Computed values

Task: estimate the r2SCAN result for the tungsten carbide W35C37 (Amm2).
Answer: bulk modulus B 384 GPa

Q: What does r2SCAN give for Hf4TaC5 (R-3m)?
A: The bulk modulus B is 264 GPa.

Q: What does r2SCAN give for ZrLi2TeO6 (R3)?
A: The bulk modulus B is 134 GPa.

Task: estimate the r2SCAN result for the calcium manganese beryllium arsenide Ca7Mn16BeAs16 (Pm).
Answer: bulk modulus B 56 GPa

Task: estimate the r2SCAN result for the strontium oxide Sr8O (Fm-3m).
Answer: bulk modulus B 14 GPa

Task: estimate the r2SCAN+D4 result for schmitterite (UTeO5) (Pbcm).
Answer: bulk modulus B 43 GPa

Q: What does r2SCAN+rVV10 give for the copper sulfide Cu2S3 (C2)?
A: The bulk modulus B is 83 GPa.

Q: What does r2SCAN+rVV10 give for Sc2CuTlSeS3 (P2/m)?
A: The bulk modulus B is 65 GPa.

Q: What does r2SCAN give for the cesium rhodium aluminum telluride CsRh8Al6Te2 (P4/mmm)?
A: The bulk modulus B is 81 GPa.

Q: What does r2SCAN give for MgMoB4 (Pbam)?
A: The bulk modulus B is 209 GPa.

Q: What does r2SCAN give for CsCuZrSe2S (Cmcm)?
A: The bulk modulus B is 39 GPa.

Q: What does r2SCAN+rVV10 give for MgZn3TeS3 (Cm)?
A: The bulk modulus B is 66 GPa.

Task: estimate the r2SCAN result for Ti20SbS36 (P-3m1).
Answer: bulk modulus B 43 GPa

Task: estimate the r2SCAN result for Al2Ca4Sb2Se3 (P63/mmc).
Answer: bulk modulus B 51 GPa

Task: estimate the r2SCAN result for IrSiTe (Pbca).
Answer: bulk modulus B 146 GPa

Q: What does r2SCAN+rVV10 give for CdBe3S4 (I-42m)?
A: The bulk modulus B is 88 GPa.

Q: What does r2SCAN+rVV10 give for Cs3SiB11H2 (I4mm)?
A: The bulk modulus B is 54 GPa.

Q: What does r2SCAN+rVV10 give for ordered Sn0.1Si0.9 (I-4)?
A: The bulk modulus B is 91 GPa.

Task: estimate the r2SCAN result for FeGaAl intermetallic (I4mm).
Answer: bulk modulus B 123 GPa

Q: What does r2SCAN+rVV10 give for Li2TbYTe4 (P2/m)?
A: The bulk modulus B is 40 GPa.

Q: What does r2SCAN give for the niobium gold carbide Nb2AuC (P-3m1)?
A: The bulk modulus B is 198 GPa.

Task: estimate the r2SCAN result for ZrW4Cu intermetallic (P4/nmm).
Answer: bulk modulus B 233 GPa

Task: estimate the r2SCAN result for Heusler Ru2MnSi (Fm-3m).
Answer: bulk modulus B 258 GPa

Task: estimate the r2SCAN result for Mg4GeS2 (Fd-3m).
Answer: bulk modulus B 51 GPa

Q: What does r2SCAN give for the cesium zinc titanium telluride Cs2ZnTiTe4 (Fddd)?
A: The bulk modulus B is 13 GPa.

Q: What does r2SCAN give for Y3ThGe3 (R3c)?
A: The bulk modulus B is 73 GPa.

Q: What does r2SCAN give for the lithium zinc sulfide Li4Zn3S5 (I-4m2)?
A: The bulk modulus B is 60 GPa.

Task: estimate the r2SCAN+U result for Fe2O5P (Pnma).
Answer: bulk modulus B 139 GPa

Q: What does r2SCAN give for V12Al3C8 (P63/mcm)?
A: The bulk modulus B is 212 GPa.

Task: estimate the r2SCAN result for Nb2PSe2 (R3m).
Answer: bulk modulus B 44 GPa

Q: What does r2SCAN give for Mn2RuAg intermetallic (P4/nmm)?
A: The bulk modulus B is 120 GPa.

Q: What does r2SCAN give for the potassium actinium oxide KAcO2 (R-3m)?
A: The bulk modulus B is 62 GPa.